titanium at the Σ9 (221)[1-10] symmetric tilt grain boundary in fcc iridium, most compressed Ir substitutional site, solute coverage 1/0.89 nm⁻²
functional: r2SCAN
remark: this method missed its lab check
segregation energy relative to a substitutional site in bulk Ir (negative = favorable segregation): 0.12 eV